DFT results

Calculations on the reaction O-H* + HfCp(NMe2)3 → O-Hf(C5H5)(NMe2)2* + HNMe2 (HfCp(NMe2)3 = (cyclopentadienyl)tris(dimethylamido)hafnium) at a full inhibitor layer of trimethoxy(phenyl)silane (bound by SiPh(OMe)3 + H* → SiC8H11O2* + CH4O; 2.5 per nm²), less one molecule per cell, on OH-terminated amorphous HfO2 (6.7 OH nm⁻²) (1.19 nm² supercell) with rev-vdW-DF2//r2SCAN+rVV10 (remark: not checked against measurements; a surface atom is drawn up, over an unknown barrier; one patch of a glass that a learned potential made; the reference layer relaxed to a lower form) yield a reaction energy from the separated reactants to the adsorbed products of -0.43 eV and a ΔE_r for non-interacting reactants going to non-interacting products of -0.33 eV.